Crystal	System	Theory	Remark	Result
Pb-doped 3C-SiC (F-43m) with 3.12% of the C sites substituted (1.5×10²¹ cm⁻³)	periodic array of neutral dopants, at the undoped r2SCAN lattice, no spin-orbit coupling	LAK on r2SCAN geometries	not checked against measurements	free carriers per dopant in the host bands 0.00
P-site-doped AlP (F-43m) with 3.8×10²⁰ O atoms per cm³ (1.56% of that sublattice)	periodic array of neutral dopants, at the undoped r2SCAN lattice, site symmetry 3m, no spin-orbit coupling	r2SCAN	not checked against measurements; one dopant per cell can't show mixed charge states	free carriers per dopant in the host bands 0.00
P63mc phase of GaN incorporating 1.2×10²¹ P atoms per cm³ in place of 2.78% of its N atoms	periodic array of neutral dopants, at the undoped r2SCAN lattice, no spin-orbit coupling	HSE06 on r2SCAN geometries	not checked against measurements	free carriers per dopant in the host bands 0.00; calculated undoped host band gap 3.199 eV; calculated occupied–unoccupied gap of the doped cell on the sampled k-grid 2.895 eV
2H-WSe2 (P63/mmc) with Ti on 12.5% of the W sites (2.0×10²¹ cm⁻³)	bulk layered crystal, periodic array of neutral dopants, at the undoped r2SCAN+rVV10 lattice, no spin-orbit coupling	HSE06 on r2SCAN+rVV10 geometries	not checked against measurements; one dopant per cell can't show mixed charge states	free carriers per dopant in the host bands 0.00
P63mc phase of GaN incorporating 2.7×10²¹ Al atoms per cm³ in place of 6.25% of its Ga atoms	periodic array of neutral dopants, at the undoped r2SCAN lattice, no spin-orbit coupling	HSE06 on r2SCAN geometries	not checked against measurements	free carriers per dopant in the host bands 0.00; calculated undoped host band gap 3.199 eV; calculated occupied–unoccupied gap of the doped cell on the sampled k-grid 3.288 eV
cubic In2O3 (Ia-3) doped with 1.9×10²¹ cm⁻³ Bi (6.25% of the In sites)	periodic array of neutral dopants, site beside 6 O, at the undoped r2SCAN lattice, site symmetry -3, no spin-orbit coupling	LAK on r2SCAN geometries	not checked against measurements; another form is close in energy, and other methods may prefer it; one dopant per cell can't show mixed charge states	free carriers per dopant in the host bands 0.00
SnO2 (P42/mnm) at a substitutional Pb doping level of 5.7×10²⁰/cm³ (2.08% of Sn positions)	periodic array of neutral dopants, at the undoped r2SCAN lattice, no spin-orbit coupling	LAK on r2SCAN geometries	not checked against measurements	free carriers per dopant in the host bands 0.00
B-doped InGaZnO4 (R3m, 6.25% of In sites, 7.7×10²⁰ cm⁻³)	crystal with Ga and Zn in separate layers, periodic array of neutral dopants, at the undoped r2SCAN lattice, site symmetry 3m, no spin-orbit coupling	r2SCAN	not checked against measurements; another form is close in energy, and other methods may prefer it	free carriers per dopant in the host bands 0.00
Si-doped anatase TiO2 (I41/amd) with 1.56% of the Ti sites substituted (4.6×10²⁰ cm⁻³)	periodic array of neutral dopants, at the undoped r2SCAN lattice, no spin-orbit coupling	TASK on r2SCAN geometries	not checked against measurements	free carriers per dopant in the host bands 0.00
Ga-site-doped GaAs (F-43m) with 6.9×10²⁰ Sc atoms per cm³ (3.12% of that sublattice)	periodic array of neutral dopants, at the undoped r2SCAN lattice, no spin-orbit coupling	HSE06 on r2SCAN geometries	not checked against measurements	free carriers per dopant in the host bands 0.00; calculated undoped host band gap 1.304 eV; calculated occupied–unoccupied gap of the doped cell on the sampled k-grid 1.421 eV
Si-doped MgZnO2 (Pmc2₁), 12.5% Si_Zn, 2.6×10²¹ cm⁻³	ordered alloy, periodic array of neutral dopants, at the undoped r2SCAN lattice, site symmetry m, no spin-orbit coupling	LAK on r2SCAN geometries	not checked against measurements; the host is distorted throughout the cell; one dopant per cell can't show mixed charge states	free carriers per dopant in the host bands 0.00
titanium-doped α-Ga2O3 (R-3c), 6.25% Ga-site substitution, 2.6×10²¹ cm⁻³	periodic array of neutral dopants, at the undoped r2SCAN lattice, site symmetry 1, no spin-orbit coupling	LAK on r2SCAN geometries	not checked against measurements; another form is close in energy, and other methods may prefer it; one dopant per cell can't show mixed charge states	free carriers per dopant in the host bands 0.00
Si (Fd-3m) doped with 1.56 at.% substitutional V (7.7×10²⁰ cm⁻³)	periodic array of neutral dopants, at the undoped r2SCAN lattice, no spin-orbit coupling	LAK on r2SCAN geometries	not checked against measurements; one dopant per cell can't show mixed charge states	free carriers per dopant in the host bands 0.00
InSb (F-43m) with As on 3.12% of the Sb sites (4.5×10²⁰ cm⁻³)	periodic array of neutral dopants, at the undoped r2SCAN+rVV10 lattice, no spin-orbit coupling	LAK on r2SCAN geometries	not checked against measurements	free carriers per dopant in the host bands 0.00
4H-SiC (P63mc) with Be on 2.78% of the C sites (1.3×10²¹ cm⁻³)	periodic array of neutral dopants, site beside 4 Si (quasi-cubic), at the undoped r2SCAN lattice, site symmetry 3m, no spin-orbit coupling	TASK on r2SCAN geometries	not checked against measurements; another form is close in energy, and other methods may prefer it; one dopant per cell can't show mixed charge states	free carriers per dopant in the host bands 0.00
2H-MoS2 (space group P63/mmc) with Fe replacing 4.17% of the Mo atoms (7.7×10²⁰ cm⁻³)	bulk layered crystal, periodic array of neutral dopants, at the undoped r2SCAN+rVV10 lattice, site symmetry mm2, no spin-orbit coupling	r2SCAN on r2SCAN+rVV10 geometries	not checked against measurements; another form is close in energy, and other methods may prefer it; one dopant per cell can't show mixed charge states	free carriers per dopant in the host bands 0.00
4H-SiC:O (P63mc, 1.56% of C sites, [O] = 7.6×10²⁰ cm⁻³)	periodic array of neutral dopants, site beside 4 Si (quasi-cubic), at the undoped r2SCAN lattice, site symmetry m, no spin-orbit coupling	TASK on r2SCAN geometries	not checked against measurements; another form is close in energy, and other methods may prefer it; one dopant per cell can't show mixed charge states	free carriers per dopant in the host bands 0.00
P3̅m1 HfS2 with V at 3.1×10²⁰ cm⁻³ on 2.08% of Hf sites	bulk layered crystal, periodic array of neutral dopants, at the undoped r2SCAN+rVV10 lattice, no spin-orbit coupling	r2SCAN on r2SCAN+rVV10 geometries	not checked against measurements; one dopant per cell can't show mixed charge states	free carriers per dopant in the host bands 0.00
Ge (Fd-3m) doped with 1.56 at.% substitutional O (6.8×10²⁰ cm⁻³)	periodic array of neutral dopants, at the undoped r2SCAN lattice, site symmetry mm2, no spin-orbit coupling, conduction band edge taken at L	HSE06 on r2SCAN geometries	not checked against measurements; another form is close in energy, and other methods may prefer it; one dopant per cell can't show mixed charge states	free carriers per dopant in the host bands 0.00
2H-MoS2 (space group P63/mmc) with W replacing 4.17% of the Mo atoms (7.7×10²⁰ cm⁻³)	bulk layered crystal, periodic array of neutral dopants, at the undoped r2SCAN+rVV10 lattice, no spin-orbit coupling	r2SCAN on r2SCAN+rVV10 geometries	not checked against measurements	free carriers per dopant in the host bands 0.00
W-doped MgZnO2 (Pmc2₁), 12.5% W_Mg, 2.6×10²¹ cm⁻³	ordered alloy, periodic array of neutral dopants, at the undoped r2SCAN lattice, no spin-orbit coupling	LAK on r2SCAN geometries	not checked against measurements; the host is distorted throughout the cell; one dopant per cell can't show mixed charge states	free carriers per dopant in the host bands 0.00
Ia-3 phase of In2O3 with manganese incorporated at 3.12% of its indium sites (9.5×10²⁰ dopants per cm³)	periodic array of neutral dopants, site beside 6 O, at the undoped r2SCAN lattice, site symmetry 2, no spin-orbit coupling	TASK on r2SCAN geometries	not checked against measurements; another form is close in energy, and other methods may prefer it; one dopant per cell can't show mixed charge states	free carriers per dopant in the host bands 0.00
2H-MoSe2 (space group P63/mmc) with Os replacing 4.17% of the Mo atoms (6.7×10²⁰ cm⁻³)	bulk layered crystal, periodic array of neutral dopants, at the undoped r2SCAN+rVV10 lattice, site symmetry mm2, no spin-orbit coupling	r2SCAN on r2SCAN+rVV10 geometries	not checked against measurements; another form is close in energy, and other methods may prefer it; one dopant per cell can't show mixed charge states	free carriers per dopant in the host bands 0.00
heavily Pb-doped 4H-SiC (P6_3mc) with 2.78% substitution on the C sublattice (1.3×10²¹ cm⁻³)	periodic array of neutral dopants, site beside 4 Si (hexagonal), at the undoped r2SCAN lattice, site symmetry 3m, no spin-orbit coupling	r2SCAN	not checked against measurements; another form is close in energy, and other methods may prefer it	free carriers per dopant in the host bands 0.00
cubic ZnS (F-43m) with In on 6.25% of the Zn sites (1.6×10²¹ cm⁻³)	periodic array of neutral dopants, at the undoped r2SCAN lattice, no spin-orbit coupling	TASK on r2SCAN geometries	not checked against measurements; one dopant per cell can't show mixed charge states	free carriers per dopant in the host bands 0.00
Mn-doped SnO2 (P42/mnm, 4.17% of Sn sites substituted, 1.1×10²¹ cm⁻³)	periodic array of neutral dopants, at the undoped r2SCAN lattice, no spin-orbit coupling	LAK on r2SCAN geometries	not checked against measurements; one dopant per cell can't show mixed charge states	free carriers per dopant in the host bands 0.00
Al-site-doped AlSb (F-43m) with 2.7×10²⁰ C atoms per cm³ (1.56% of that sublattice)	periodic array of neutral dopants, at the undoped r2SCAN+rVV10 lattice, no spin-orbit coupling	TASK on r2SCAN geometries	not checked against measurements; one dopant per cell can't show mixed charge states	free carriers per dopant in the host bands 0.00
SiGe (F-43m) with O on 6.25% of the Ge sites (1.5×10²¹ cm⁻³)	ordered alloy, periodic array of neutral dopants, at the undoped r2SCAN lattice, site symmetry mm2, no spin-orbit coupling	HSE06 on r2SCAN geometries	not checked against measurements; the host is distorted throughout the cell; one dopant per cell can't show mixed charge states	free carriers per dopant in the host bands 0.00
2H-WS2 (space group P63/mmc) with Hf replacing 4.17% of the W atoms (7.7×10²⁰ cm⁻³)	bulk layered crystal, periodic array of neutral dopants, at the undoped r2SCAN+rVV10 lattice, no spin-orbit coupling	HSE06 on r2SCAN+rVV10 geometries	not checked against measurements; one dopant per cell can't show mixed charge states	free carriers per dopant in the host bands 0.00
As-site-doped InAs (F-43m) with 5.6×10²⁰ P atoms per cm³ (3.12% of that sublattice)	periodic array of neutral dopants, at the undoped r2SCAN+rVV10 lattice, no spin-orbit coupling	r2SCAN	not checked against measurements	free carriers per dopant in the host bands 0.00
2H-WS2 (space group P63/mmc) with Ru replacing 4.17% of the W atoms (7.7×10²⁰ cm⁻³)	bulk layered crystal, periodic array of neutral dopants, at the undoped r2SCAN+rVV10 lattice, site symmetry mm2, no spin-orbit coupling	TASK on r2SCAN+rVV10 geometries	not checked against measurements; another form is close in energy, and other methods may prefer it; one dopant per cell can't show mixed charge states	free carriers per dopant in the host bands 0.00
3C-SiC (F-43m) with Tl on 3.12% of the C sites (1.5×10²¹ cm⁻³)	periodic array of neutral dopants, at the undoped r2SCAN lattice, no spin-orbit coupling	LAK on r2SCAN geometries	not checked against measurements; one dopant per cell can't show mixed charge states	free carriers per dopant in the host bands 0.00